First-principles data

Q: What does r2SCAN give for Mg4La2NiAu (space group Amm2)?
A: The lattice constant a is 8.177 Å, the lattice constant b is 4.481 Å, the lattice constant c is 10.31 Å, the density is 5.543 g/cm³, the mean distance to the nearest neighbour is 2.788 Å and the shortest distance between two atoms is 2.721 Å.

Q: What does mBEEF give for the (110) surface of CdSnBi2 (space group I-42d) (9.5 Å film)?
A: The ionization energy is 4.5 eV.

Q: What does LDA give for a neutral native tellurium interstitial (Te_i) in orthorhombic Cd6SSe2Te3 (space group No. 25) (24-atom supercell, elemental reference states) (remark: doubtful: it includes the strain energy of another functional's geometry)?
A: The formation energy is 0.9 eV.

Task: estimate the HSE06 result for a neutral scandium vacancy (V_Sc) (8-fold site) in tetragonal Sc3HfCu2 (space group No. 123) (24-atom supercell, elemental reference states) (remark: doubtful: it includes the strain energy of another functional's geometry).
Answer: formation energy 2.5 eV

Q: What does PBEsol give for monoclinic Zn2Sn2GeO8 (space group No. 12) (remark: doubtful)?
A: The hole mass (harmonic mean over directions) is 3.746 m_e.

Q: What does PBEsol give for rhombohedral In6AlP7 (space group No. 160)?
A: The formation energy is -0.2 eV per atom.

Task: estimate the r2SCAN result for platinum on the silver site (Pt_Ag) (site 3 of 3) in monoclinic Ag3P11 (space group No. 8) (1-in-6 replacement).
Answer: lattice constant a 13.04 Å, lattice constant b 7.514 Å, lattice constant c 6.556 Å, mean distance from the doped site to its 4 nearest neighbours 2.357 Å and change in volume per atom -2.627 %

Q: What does r2SCAN give for tetragonal CsKH2Br4 (space group No. 97)?
A: The electron effective mass is 0.38 electron masses.

Q: What does HISS give for a (110) film of YSc2Cu (about 8 Å thick (on the ordered crystal's own axes))?
A: The calculated band gap is 0.0 eV.

Task: estimate the PBEsol result for SrScAgSSe2 (space group Cmcm).
Answer: bulk modulus 59 GPa

Q: What does r2SCAN give for a slab model of the (100) surface of SrCa2Zn2 (≈9-Å-thick layer with the outermost Ca substituted by Li, indices in the ordered crystal's lattice basis)?
A: The work function is 2.7 eV.

Q: What does WC give for tungsten on the scandium site (W_Sc) in NiAs-type scandium monotelluride (25% W-doped)?
A: The density of states within about 0.4 eV of the Fermi level is 0.793 states/eV per atom.

Task: estimate the MGGAC result for trigonal Ti6NO2(11-20) surface (space group No. 162) (10.2 Å thick film).
Answer: density of states within about 0.2 eV of the Fermi level 0.946 states/eV per atom

Q: What does LDA give for Ge substituting for P (next to 2 Ga and 2 In) in In3Ga2P2As3 (space group Cm) (1 in 6) (remark: doubtful: it includes the strain energy of another functional's geometry)?
A: The substitution energy is 1.2 eV.

Q: What does r2SCAN+SOC give for a neutral phosphorus vacancy (V_P) in hexagonal Ba5Al5P (space group No. 187) (44-atom simulation cell)?
A: The density of states within about 0.4 eV of the Fermi level is 0.432 states/eV per atom.

Task: estimate the r2SCAN result for P substituting for Se in YAgOSe (space group R-3m) (1 in 8).
Answer: lattice constant a 3.959 Å, lattice constant c 32.74 Å, mean distance from the doped site to its 10 nearest neighbours 2.921 Å and change in volume per atom -0.698 %